Cd₃ZnS₃Te [Cm] / PET-MAD-S 1.6 (machine-learned potential) / volume 26.1 A^3/atom
MgGaAlSe₃Te [P1] / r2SCAN / volume 27.3 A^3/atom